Substitutional Ta on the Al site (Ta_Al) in wurtzite aluminum nitride (charge +1, spin 1/2, about Cs symmetry, nucleus: N with 3 Al at 1.89 to 1.90 Å and 1 Ta at 2.03 Å, 2.03 Å from the atom with the most spin) was studied in DD-PBE0 on HSE06 geometries, where its ¹⁴N Fermi contact hyperfine constant equals -1.38 MHz, its dipolar hyperfine coupling T of ¹⁴N (A∥ = A_iso + 2T) equals 2.74 MHz, its e²Qq/h (¹⁴N) equals 0.55 MHz and its Voronoi atomic spin population ρ equals 0.062 electrons.